We ran DFT (PBEsol) on Ag2ZnSiSeS3 (space group P1, #1) and found that its shear modulus (Hill average) is 19.27 GPa, its Young's modulus (Hill average) is 52.78 GPa, its highest zone-centre vibration of the computed cell is 480.0 cm⁻¹, its energy of mixing from Ag2ZnSiSe4 and Ag2ZnSiS4 in the I-4 structure is 3.350 meV/atom, its Poisson's ratio (Hill average) is 0.369 and its longitudinal speed of sound in a polycrystal is 4.401 km/s.

When ThOHBr (space group R-3m, #166) is calculated with SevenNet-0+D3(BJ) (machine-learned potential), the shear modulus (Hill average) is 16.68 GPa, the Young's modulus (Hill average) is 45.35 GPa, the elastic constant C11 is 150.7 GPa, the elastic constant C12 is 48.54 GPa, the elastic constant C13 is 17.71 GPa and the elastic constant C33 is 66.31 GPa.

When Cd3Zn2STe4 (space group Imm2, #44) is calculated with PET-OMAD-S (machine-learned potential), the shear modulus (Hill average) is 16.96 GPa, the Young's modulus (Hill average) is 45.33 GPa, the Poisson's ratio (Hill average) is 0.336, the longitudinal speed of sound in a polycrystal is 3.485 km/s, the transverse speed of sound in a polycrystal is 1.732 km/s and the elastic Debye temperature is 186.9 K.

When PbCdSn2S4 (space group P2/m, #10) is calculated with DFT-LDA, the shear modulus (Hill average) is 30.80 GPa, the Young's modulus (Hill average) is 80.38 GPa, the Poisson's ratio (Hill average) is 0.305, the longitudinal speed of sound in a polycrystal is 4.175 km/s, the transverse speed of sound in a polycrystal is 2.211 km/s and the elastic Debye temperature is 260.3 K.

We ran DFT-LDA on CsK2AsO4 (space group I-42m, #121) and found that its shear modulus (Hill average) is 10.99 GPa, its Young's modulus (Hill average) is 30.37 GPa, its elastic constant C11 is 85.86 GPa, its elastic constant C12 is 26.87 GPa and its elastic constant C13 is 31.95 GPa.

We ran SevenNet-0 (machine-learned potential) on MoAl4 (space group I4/m, #87) (remark: doubtful: it relaxed to a cell whose proportions differ from the given one's by over 8%) and found that its shear modulus (Hill average) is 14.01 GPa, its Young's modulus (Hill average) is 40.38 GPa, its elastic constant C11 is 144.1 GPa, its elastic constant C12 is 117.0 GPa, its elastic constant C13 is 100.6 GPa and its elastic constant C33 is 119.5 GPa.

We ran PET-OMAD-S+D3(BJ) (machine-learned potential) on Mg4GeSiO8 (space group P3m1) and found that its shear modulus (Hill average) is 70.28 GPa, its Young's modulus (Hill average) is 177.5 GPa, its elastic constant C11 is 186.1 GPa, its elastic constant C12 is 82.13 GPa, its elastic constant C13 is 67.49 GPa and its elastic constant C33 is 345.2 GPa.

When Na2LaBiS4 (space group P2/m, #10) is calculated with SevenNet-l3i5 (machine-learned potential), the shear modulus (Hill average) is 19.65 GPa, the Young's modulus (Hill average) is 50.36 GPa, the Poisson's ratio (Hill average) is 0.281, the longitudinal speed of sound in a polycrystal is 3.877 km/s, the transverse speed of sound in a polycrystal is 2.138 km/s and the elastic Debye temperature is 241.9 K.

We ran DFT (PBEsol) on Cs4BiAsSb4 (space group Fmm2) and found that its shear modulus (Hill average) is 3.52 GPa, its Young's modulus (Hill average) is 9.32 GPa, its Poisson's ratio (Hill average) is 0.324, its longitudinal speed of sound in a polycrystal is 1.688 km/s and its transverse speed of sound in a polycrystal is 0.863 km/s.

When Ir3Al5 (space group P2/m, #10) is calculated with PET-MAD-S 1.6 (machine-learned potential), the shear modulus (Hill average) is 61.12 GPa, the Young's modulus (Hill average) is 158.4 GPa, the Poisson's ratio (Hill average) is 0.296, the longitudinal speed of sound in a polycrystal is 4.716 km/s, the transverse speed of sound in a polycrystal is 2.540 km/s and the elastic Debye temperature is 337.9 K.

We ran DFT (PBEsol) on Cu2In2STe3 (space group C2) and found that its shear modulus (Hill average) is 21.88 GPa, its Young's modulus (Hill average) is 58.06 GPa, its highest zone-centre vibration of the computed cell is 293.5 cm⁻¹, its Poisson's ratio (Hill average) is 0.327, its longitudinal speed of sound in a polycrystal is 3.793 km/s and its transverse speed of sound in a polycrystal is 1.924 km/s.

When MgB2SiN4 (space group I-42m) is calculated with MACE-MPA-0 (machine-learned potential), the shear modulus (Hill average) is 132.9 GPa, the Young's modulus (Hill average) is 333.4 GPa, the elastic constant C11 is 336.9 GPa, the elastic constant C12 is 169.4 GPa, the elastic constant C13 is 165.0 GPa and the elastic constant C33 is 367.9 GPa.

When IrNi2Ge4 (space group R-3m) is calculated with MACE-MPA-0 (machine-learned potential), the shear modulus (Hill average) is 44.79 GPa, the Young's modulus (Hill average) is 120.7 GPa, the elastic constant C11 is 168.1 GPa, the elastic constant C12 is 116.8 GPa, the elastic constant C13 is 90.08 GPa and the elastic constant C33 is 263.3 GPa.

When Mg6Ti2NbPb3 (space group C2/m, #12) is calculated with SevenNet-0 (machine-learned potential), the shear modulus (Hill average) is 16.37 GPa, the Young's modulus (Hill average) is 44.92 GPa, the highest zone-centre vibration of the computed cell is 244.3 cm⁻¹, the energy of mixing from Mg2TiPb and Mg2NbPb in the P4/mmm structure is -3.195 meV/atom, the Poisson's ratio (Hill average) is 0.372 and the longitudinal speed of sound in a polycrystal is 3.608 km/s.

When Cd2Sn2S3Se (space group R3m) is calculated with DFT (r2SCAN), the shear modulus (Hill average) is 28.20 GPa, the Young's modulus (Hill average) is 74.12 GPa, the elastic constant C11 is 103.9 GPa, the elastic constant C12 is 49.26 GPa and the elastic constant C13 is 49.35 GPa.

When Mg2LaPd2 (space group I4/mmm) is calculated with PET-OMat-S (machine-learned potential), the shear modulus (Hill average) is 15.40 GPa, the Young's modulus (Hill average) is 42.95 GPa, the elastic constant C11 is 79.18 GPa, the elastic constant C12 is 60.16 GPa, the elastic constant C13 is 56.73 GPa and the elastic constant C33 is 108.7 GPa.

When In8Bi3P5 (space group I-4m2, #119) is calculated with PET-OMat-S (machine-learned potential), the shear modulus (Hill average) is 19.22 GPa, the Young's modulus (Hill average) is 50.17 GPa, the highest zone-centre vibration of the computed cell is 271.5 cm⁻¹, the energy of mixing from InP and InBi in the F-43m structure is 74.02 meV/atom, the Poisson's ratio (Hill average) is 0.306 and the longitudinal speed of sound in a polycrystal is 3.485 km/s.

When TlPS2Se2 (space group P1, #1) is calculated with PET-MAD-S 1.6 (machine-learned potential), the shear modulus (Hill average) is 10.80 GPa, the Young's modulus (Hill average) is 27.30 GPa, the Poisson's ratio (Hill average) is 0.264, the longitudinal speed of sound in a polycrystal is 2.714 km/s, the transverse speed of sound in a polycrystal is 1.536 km/s and the elastic Debye temperature is 168.2 K.

When CsRbLi2ZrSe4 (space group P2, #3) is calculated with PET-OMAD-S+D3(BJ) (machine-learned potential), the shear modulus (Hill average) is 14.66 GPa, the Young's modulus (Hill average) is 36.08 GPa, the Poisson's ratio (Hill average) is 0.231, the longitudinal speed of sound in a polycrystal is 3.129 km/s, the transverse speed of sound in a polycrystal is 1.851 km/s and the elastic Debye temperature is 202.1 K.

We ran PET-MAD-S 1.6 (machine-learned potential) on Au4Se4Br3F (space group P1, #1) and found that its shear modulus (Hill average) is 7.12 GPa, its Young's modulus (Hill average) is 18.18 GPa, its Poisson's ratio (Hill average) is 0.276, its longitudinal speed of sound in a polycrystal is 1.875 km/s, its transverse speed of sound in a polycrystal is 1.043 km/s and its elastic Debye temperature is 112.8 K.

When Hg2SnGeP4 (space group I-4, #82) is calculated with MACE-MPA-0 (machine-learned potential), the shear modulus (Hill average) is 22.30 GPa, the Young's modulus (Hill average) is 60.13 GPa, the elastic constant C11 is 87.86 GPa, the elastic constant C12 is 57.09 GPa, the elastic constant C13 is 54.65 GPa and the elastic constant C33 is 86.10 GPa.

We ran MACE-MPA-0 (machine-learned potential) on Ir3Au (space group R-3m) and found that its shear modulus (Hill average) is 99.14 GPa, its Young's modulus (Hill average) is 266.4 GPa, its elastic constant C11 is 514.7 GPa, its elastic constant C12 is 223.2 GPa, its elastic constant C13 is 173.1 GPa and its elastic constant C33 is 412.8 GPa.

We ran DFT (PBEsol) on Ba2SrCaSb2 (space group P-4m2, #115) and found that its shear modulus (Hill average) is 8.72 GPa, its Young's modulus (Hill average) is 23.74 GPa, its elastic constant C11 is 39.82 GPa, its elastic constant C12 is 22.35 GPa, its elastic constant C13 is 19.70 GPa and its elastic constant C33 is 56.18 GPa.

We ran PET-OMat-S (machine-learned potential) on ScGa2AlN4 (space group P-42m, #111) and found that its shear modulus (Hill average) is 76.20 GPa, its Young's modulus (Hill average) is 197.2 GPa, its elastic constant C11 is 228.4 GPa, its elastic constant C12 is 129.4 GPa, its elastic constant C13 is 124.6 GPa and its elastic constant C33 is 224.2 GPa.